Computed values

When substitutional C on the Se site (C_Se) in Zr₃Se₂ [I4/mmm, No. 139] (3.85% C doping) is calculated with HSE, the density of states N(E) averaged over approximately E_F ± 0.4 eV is 0.318 states/eV per atom. When substitutional In on the Ir site (In_Ir) in D019 MoIr₃ (1/18 substitution) is calculated with rev-vdW-DF2, the density of states N(E) averaged over approximately E_F ± 0.4 eV is 0.706 states/eV per atom. We ran AM05 on Ca₂Pd₃Sb₂ [C2/m, No. 12] and found that its density of states N(E) averaged over approximately E_F ± 0.4 eV is 0.409 states/eV per atom. We ran GGA-PBEsol on Ti2Pt2Se7Te [Pm] and found that its density of states N(E) averaged over approximately E_F ± 0.4 eV is 0.386 states/eV per atom. When Ir₈Ag₅Rh [Amm2, No. 38] is calculated with HSE, the density of states N(E) averaged over approximately E_F ± 0.4 eV is 0.608 states/eV per atom. When substitutional Au on the Cu site (Au_Cu) in Nb₃Mo₃CuAl [R3, No. 146] (1/4 substitution) is calculated with HSE, the density of states N(E) averaged over approximately E_F ± 0.4 eV is 0.768 states/eV per atom. We ran GGA-PBEsol on a neutral interstitial H atom (Hᵢ) in HfTi₂N₃ [P1̄, No. 2] (simulation box of 24 atoms) and found that its density of states N(E) averaged over approximately E_F ± 0.4 eV is 0.382 states/eV per atom. We ran HSE on substitutional Tl on the In site (Tl_In) in MnPd₆In [P4/mmm, No. 123] (1/4 substitution) and found that its density of states N(E) averaged over approximately E_F ± 0.4 eV is 0.461 states/eV per atom, its near-E_F spin polarization is -28.73 %, its net spin magnetisation per cell is 20.89 μ_B and its largest local spin magnetic moment μ_spin is 4.461 μ_B.